Calculations on an intermediate of the gas-phase ligand exchange Nb((CH3)3CN)(N(CH3)2)3 + Al(CH3)2Cl → Nb((CH3)3CN)(N(CH3)2)2Cl + Al(N(CH3)2)(CH3)2 (total spin 0, having both the existing and the new bonds) with PBE0-D3(BJ)//ωB97X-D3(BJ) (remark: not checked against measurements) yield a H<sub>rel</sub> (298 K, separated reactants as zero) of -151.1 kJ/mol.

Calculations on a neutral Pb atom on Si's site in clean Si(001)-2×1, strained by +3.0% in its plane (2.51 nm² cell) with rev-vdW-DF2//r²SCAN+rVV10 (remark: r2SCAN+rVV10 missed its lab check) yield a segregation energy from the ninth to the top atomic layer, negative if favourable of -1.65 eV, a second-layer (first subsurface layer) segregation energy, referenced to the ninth layer, negative if favourable of -0.52 eV, a third-layer segregation energy between the dimer rows, referenced to the ninth layer, negative if favourable of -0.48 eV, a segregation energy to the 3rd atomic layer from the 9th, under a dimer row (negative = energetically favored) of -0.21 eV, a fourth-layer segregation energy between the dimer rows, referenced to the ninth layer, negative if favourable of -0.33 eV and an E<sub>seg</sub>, 9th → 4th layer, under a dimer row (negative if favorable) of 0.09 eV.

With r²SCAN with HSE06 band edges, we obtain for Bi on Mg's site in rutile MgF2 [P42/mnm] (with the pure elements as reservoirs) (remark: not checked against measurements) a defect formation energy at mid-gap of 5.90 eV and a most stable charge state with the Fermi level at midgap of 1 e.

Calculations on the gas-phase dissociative electron attachment e⁻ + GaMe2(iPr-amd) → GaMe2 + iPr-amd⁻ (iPr-amd: N,N'-diisopropylacetamidinato) with r²SCAN-D4//ωB97X-D3(BJ) (remark: not checked against measurements) yield a thermochemical threshold E<sub>th</sub>(0 K) of 2.30 eV.

Calculations on a shorted metal-ferroelectric-metal structure of Pca2_1 ZrO<sub>2</sub>(001) with Mo(110) as top and bottom electrodes (10 cation planes thick, bcc Mo strained to fit the film, abrupt single-domain model, polarization counted from cubic fluorite, at the interface that the polarization points away from) with r²SCAN+rVV10 (remark: not checked against measurements) yield an interface distance d from the film's terminal cations to the electrode's first atomic layer of 2.79 Å, a Δz<sub>buckling</sub> (first electrode layer) of 0.28 Å, an areal charge density σ of the nearer electrode half from Bader analysis of 3.08 e/nm², an average net Bader charge of the outermost O in the film of -1.25 e and a signed distance from the film's outermost cation plane to its outermost oxygen atom (outward positive) of 1.50 Å.

With DFT-PBEsol, we obtain for the band of the antisymmetric C-H stretch of CH3 bonded to O (2 modes per cell) at the reacting site before the step OMe* → H2C=O* + H* (earlier: OMe is adsorbed alone) on bare Ru(0001) (1.0 nm² cell) (remark: not checked against measurements) a surface-normal component of the infrared intensity per cell of 0.0 km/mol.

With hybrid DFT (HSE06), we obtain for missing O atom near the interface of a SiO<sub>2</sub> film on Ge(001) (d = 2.8 Å from interface 2 into a-SiO<sub>2</sub>, local coordination 2 × Si) (remark: one site in one model; one charge is only metastable; this method missed its lab check) a (+1/0) charge transition level above the Ge VBM of -1.80 eV, a trap level depth E<sub>c</sub> − E<sub>t</sub> for the +1/0 transition, relative to E<sub>c</sub> of germanium of 2.47 eV, a Fermi level above the amorphous SiO<sub>2</sub> VBM at which charge states +1 and 0 have equal formation energy of 1.88 eV and a trap depth below the conduction band of amorphous SiO<sub>2</sub>, +1/0 transition of 5.59 eV.

With LAK on r²SCAN+rVV10 geometries, we obtain for 2H-MoSe2 (P63/mmc) with Mn on 4.17% of the Mo sites (6.7×10²⁰ cm⁻³) (bulk layered crystal, periodic array of neutral dopants, at the undoped r2SCAN+rVV10 lattice, site symmetry mm2, no spin-orbit coupling) (remark: not checked against measurements) a computed host bandgap before doping of 1.063 eV.

Calculations on a Pb<sub>Al</sub> center in ordered Ga<sub>0.5</sub>Al<sub>0.5</sub>Sb [P-4m2, no. 115] (chemically ordered alloy) with r²SCAN+rVV10 yield a Bader charge on Pb for defect charge state q = +1 of 0.24 e and a Bader charge on Pb for defect charge state q = 0 of 0.29 e.

With hybrid DFT (HSE06), we obtain for the Al<sub>Si</sub>–P<sub>Si</sub> pair in hafnium silicate [I4<sub>1</sub>/amd, no. 141] (q = +1, S = 1/2, approximate Cs symmetry) a total net spin on aluminum atoms of -0.01 electrons, a total net spin on hafnium atoms of -0.02 electrons, a total net spin on oxygen atoms of 1.03 electrons, a total net spin on phosphorus atoms of 0.00 electrons and a total net spin on silicon atoms of 0.00 electrons.

Calculations on a Zn atom (bonded to 4 O; 2.35 Å from the defect) at an O vacancy holding one H (charge -1; as H on metal; the missing O was bonded to 1 In and 3 Zn; nearest metals Zn at 1.9 Å, Zn at 2.0 Å, Zn at 2.1 Å, In at 2.6 Å and Zn at 3.1 Å) in a-In-Zn-O (cation ratio In:Zn = 1:5) with HSE06 on r²SCAN geometries (remark: such values missed their lab check; a learned potential made the glass; metals trap two of the electrons, and in HSE06 such forms are almost never as stable as charge +1) yield a ⁶⁷Zn NMR quadrupolar coupling parameter C_Q of 29.9 MHz.

With DFT (r2SCAN), we obtain for a Ga atom (bonded to 5 O; 3.13 Å from the defect) at an O vacancy holding two H (charge +2; as one H on metal and a hydroxyl; the missing O was bonded to 3 Ga; nearest metals Ga at 1.8 Å, Ga at 1.8 Å, Ga at 2.3 Å, Ga at 2.9 Å and Ga at 3.3 Å) in Ga<sub>2</sub>O<sub>3</sub> with an amorphous structure (remark: not checked against measurements; a learned potential made the glass; without the cell's charged background, about 0.2 eV higher per unit of positive charge; with the core hole its sign may differ) a Ga 1s BE shift (initial state only) vs. mean Ga BE of the defect-free film of -0.28 eV and an initial-state Ga 1s core-level binding energy shift relative to the same atom in the defect-free structure of -0.05 eV.

Calculations on V_O near the a-Al<sub>2</sub>O<sub>3</sub>/β-Ga<sub>2</sub>O<sub>3</sub>(-201) interface (site with 3 Ga nearest neighbours, 1.1 Å into β-Ga<sub>2</sub>O<sub>3</sub> from interface 1) with hybrid DFT (HSE06) (remark: one site in one model) yield a total spin moment in charge state 0 of 0.00 Bohr magnetons and a shortest Ga-Ga distance across the vacancy in charge state 0 of 2.54 Å.

Calculations on Mg on Si's site next to P on Si's site in alpha-quartz SiO2 [P3221] (in its lowest form at each charge) with DFT (r2SCAN) (remark: not checked against measurements) yield an algebraically smallest eigenvalue of P<sub>ij</sub>, the elastic dipole tensor, in the -1 charge state with E<sub>F</sub> at the valence-band edge (positive if the crystal expands) of -1.9 eV, a middle eigenvalue of the elastic dipole tensor, charge state -1, E<sub>F</sub> at the valence band maximum (positive for lattice expansion) of 0.7 eV and an elastic dipole tensor, max. principal value (q = -1, E<sub>F</sub> at VBM, > 0 for expansion) of 7.9 eV.

With r²SCAN+rVV10//rev-vdW-DF2, we obtain for BHOC(CH<sub>3</sub>)(CHC(CH<sub>3</sub>)(O))* → acac* + BH* on Pt(111) (acac: acetylacetonate) (remark: not checked against measurements) a reaction energy with each species adsorbed separately of 0.43 eV.

With rev-vdW-DF2, we obtain for HCOOH* dissociation to COOH* + H* on N(CH<sub>3</sub>)<sub>2</sub>/Mo(110) with 4.5 N(CH<sub>3</sub>)<sub>2</sub> species/nm² (in-plane cell area 1.12 nm²) (remark: this method missed its lab check on clean surfaces' barriers; the layer rearranges into a higher form than its reference, and a lower one may exist) an activation energy (E<sub>a</sub>) relative to the adsorbed reactant state of 0.25 eV, a reverse reaction barrier with respect to separately adsorbed products of 0.95 eV and a transition-state energy relative to that on the clean surface, both referenced to the gas phase of 0.55 eV.

With TASK, we obtain for an O-vacancy defect near the Hf<sub>0.5</sub>Zr<sub>0.5</sub>O<sub>2</sub>(100) (orthorhombic)/Al<sub>2</sub>O<sub>3</sub> (amorphous) interface (site with 2 Al, 1 Hf and 1 Zr neighbors in amorphous Al<sub>2</sub>O<sub>3</sub>, 0.1 Å away from interface 2) (remark: one site in one model; a broken-symmetry spin state; the same calculation in HSE06 missed its lab check) a CTL (-1/-2) relative to the o-Hf<sub>0.5</sub>Zr<sub>0.5</sub>O<sub>2</sub> VBM of 5.01 eV.

With r²SCAN+rVV10, we obtain for the etch step (*N)Si(OH)3 + H2O(g) → *NH + Si(OH)4(g) (H2O breaking the last Si-N back bond, with a neighbouring group of the surface as the proton's relay; once the site has reacted with 2 H2O) on amorphous Si3N4 with 4.3 NH2 and 4.3 NH per nm² (at the Si that starts bonded to O at 1.63, O at 1.64, O at 1.64 and N at 1.71 Å, whose 1.71 Å bond breaks, 1.16 nm² cell) (remark: one patch of a glass that a learned potential made; one site of one small amorphous model; the surface is metastable, as it has a lower form) a vacuum-aligned HOMO level of the starting slab of -5.04 eV and a vacuum-referenced lowest unoccupied eigenvalue of the slab prior to the step of -1.06 eV.

Calculations on an O atom (bonded to 1 In and 3 Zn; 2.93 Å from the defect) at an O vacancy (charge +2; the missing O was bonded to 1 In and 3 Zn; nearest metals Zn at 2.4 Å, In at 2.4 Å, Zn at 2.5 Å, Zn at 2.7 Å and Zn at 2.9 Å) in a-In-Zn-O (cation ratio In:Zn = 1:3) with DFT (r2SCAN) (remark: not checked against measurements; a learned potential made the glass; without the cell's charged background, about 0.2 eV higher per unit of positive charge; with the core hole its sign may differ) yield an O 1s BE shift (initial state only) vs. mean O BE of the defect-free film of 0.44 eV and an initial-state O 1s core-level binding energy shift relative to the same atom in the defect-free structure of 0.30 eV.

Calculations on Ti(CH<sub>3</sub>)Cl<sub>3</sub>(ads) on Al<sub>3</sub>Ti(110) with Al termination with r²SCAN+rVV10//rev-vdW-DF2 (remark: the same calculation in rev-vdW-DF2 missed its lab check on binding energies) yield a free energy of adsorption with harmonic vibrational contributions at 200 °C and 10 Pa of -0.86 eV, a free energy of adsorption with harmonic vibrational contributions at 300 °C and 10 Pa of -0.57 eV and a free energy of adsorption with harmonic vibrational contributions at 400 °C and 10 Pa of -0.27 eV.

Calculations on an O atom (bonded to 1 In, 1 Ga and 1 Zn; 2.63 Å from the defect) at an O vacancy (charge +2; the missing O was bonded to 3 In and 1 Zn; nearest metals In at 2.2 Å, In at 2.4 Å, In at 2.4 Å, Zn at 2.9 Å and Ga at 3.5 Å) in amorphous In-Ga-Zn oxide (In:Ga:Zn = 2:1:1) with LAK on r²SCAN geometries (remark: such values missed their lab check; a learned potential made the glass; includes a lasting rearrangement of the glass) yield a ¹⁷O C_Q of 4.22 MHz.

Calculations on As-site-doped BAs (F-43m) with 5.7×10²⁰ Ge atoms per cm³ (1.56% of that sublattice) (non-SOC calculation, ordered array of neutral impurities, host at its undoped r2SCAN lattice constants) with HSE06 on r²SCAN geometries (remark: this method missed its lab check) yield a computed Δ(E<sub>C</sub> − E<sub>V</sub>) on doping for the host-like band edges of -0.076 eV.

With hybrid DFT (HSE06), we obtain for H interstitial in amorphous Sn-Zn-O (Sn:Zn = 1:1) (mean over 7 sites with 1 Sn + 1 Zn around the site, Fermi level at the conduction band minimum, against ½H2) (remark: a learned potential made the glass; not checked against measurements) a q = -1 formation energy (hydride-only data for q = -1) of 1.18 eV.

With hybrid DFT (HSE06), we obtain for a Hg<sub>Al</sub> center in α-alumina (charge +1, spin 1, about C3 symmetry, nucleus: Hg with 6 O at 2.06 to 2.17 Å, part of the defect and with the most spin) (remark: the isotropic part lacks core polarization) a Hg-199 hyperfine principal value with the smallest modulus of -1526 MHz, an intermediate-magnitude principal value of the ¹⁹⁹Hg hyperfine tensor of -1526 MHz and a largest principal ¹⁹⁹Hg hyperfine interaction constant by absolute value of -1561 MHz.

With r²SCAN-D4//ωB97X-D3(BJ), we obtain for the abstraction reaction Si(OCH<sub>3</sub>)<sub>4</sub> + F → Si(OCH<sub>2</sub>)(OCH<sub>3</sub>)<sub>3</sub> + HF in the gas phase a ΔH of reaction at 298 K of -169.6 kJ/mol.

With r²SCAN+rVV10, we obtain for the reaction SiH3* → SiH2* + H* (further dissociation; following SiH4 → SiH3* + H*; the grafted Si is bonded to three Ta of the surface) on bare Ta(110) (1.23 nm² cell) (remark: not checked against measurements) an activation energy E<sub>a</sub> of 0.06 eV and an energy barrier of the reverse step of 0.65 eV.

Calculations on the elementary step Co(CH<sub>2</sub>CHCH<sub>2</sub>)(CO)<sub>3</sub>* → Co(CO)<sub>3</sub>* + CH<sub>2</sub>CHCH<sub>2</sub>* on CoSi(100) (Co/Si termination) precovered with 2.6 N(CH<sub>3</sub>)<sub>2</sub> per nm² (in-plane cell area 1.56 nm²) with r²SCAN+rVV10//rev-vdW-DF2 (remark: the same calculation in rev-vdW-DF2 missed its lab check on clean surfaces' barriers; an adsorbed state may be short-lived; the path may rise further; only an estimate, as no saddle converged; the slab's lower magnetic state isn't used; further bonds break past the saddle) yield an activation energy (E<sub>a</sub>) relative to the adsorbed reactant state of 0.66 eV.

With DD-r²SCAN, we obtain for an Ir<sub>C</sub> center in diamond (carbon) (net magnetization 1 μB (q = 0), 0 μB (q = -1)) (remark: such values missed their lab check) an energy released on relaxing charge state 0 from the equilibrium geometry of charge state -1 to its own of 0.23 eV, a dimensionless Huang–Rhys coupling constant S for the defect relaxing in charge state 0 from its charge -1 geometry of 8.9, an effective phonon energy ħΩ in charge state 0, along the 0/-1 configuration coordinate of 25 meV, an energy released on relaxing charge state -1 from the equilibrium geometry of charge state 0 to its own of 0.26 eV, a dimensionless Huang–Rhys coupling constant S for the defect relaxing in charge state -1 from its charge 0 geometry of 9.3 and an effective phonon energy ħΩ in charge state -1, along the 0/-1 configuration coordinate of 28 meV.

With DD-r²SCAN, we obtain for the F<sub>O</sub>–V<sub>O</sub> pair in hexagonal lanthanum oxide (most stable geometry for each charge state) (remark: the spin is unsure; not checked against measurements) a relaxation volume at charge -3, Fermi level at the top of the valence band of 12.9 Å3 and a relaxation volume for q = -3, E<sub>F</sub> at the CBM of 11.5 Å3.

With r²SCAN on HSE06 geometries, we obtain for C on O's site next to Ga on Zr's site in monoclinic ZrO2 [P21/c] (charge 0, spin 1/2, on the O site with 3 Zr at a mean 2.09 Å, about C1 symmetry, nucleus: O with 3 Zr at 2.10 to 2.19 Å, 2.77 Å from the atom with the most spin) (remark: this charge is never the stable one) a ¹⁷O quadrupole coupling constant of 0.52 MHz and a net spin within the atom's Voronoi cell of 0.038 electrons.

With r²SCAN+rVV10, we obtain for sphalerite-structure AlN:(Sr,Sn) with 25 at.% Sr and 25 at.% Sn relative to all cations (σ = 0, single SQS configuration, Al<sub>24</sub>Sr<sub>12</sub>Sn<sub>12</sub>N<sub>48</sub>) an average AIM (Bader) charge of Al of 2.47 e, an average AIM (Bader) charge of Sn of 1.92 e, an average AIM (Bader) charge of Sr of 1.43 e and an average AIM (Bader) charge of N of -2.07 e.

With r²SCAN+rVV10 on rev-vdW-DF2 geometries, we obtain for an ordered monolayer of the thiol C11H22S (R-SH → RS* + ½ H2, R = undec-10-enyl) on bare RuAl(110) surface (coverage 3.99 molecules nm⁻², 1 per surface cell) (remark: not checked against measurements; r2SCAN+rVV10's magnetism here may be an artefact) a monolayer formation energy per molecule from the uncoated substrate and the vapor (negative values favorable) of -3.13 eV and a φ (uncoated substrate) of 4.81 eV.